First-principles data

According to r²SCAN, ZnAl$_{2}$SnN$_{4}$ (I-4, No. 82) has a frequency of the lowest Γ-point optical mode (negative values denote imaginary frequencies) of 173.6 cm⁻¹.

According to vdW-DF-cx, Sr$_{2}$TlInBr$_{6}$ (R3, No. 146) has a ΔH$_{f}$ of -1.91 eV per atom.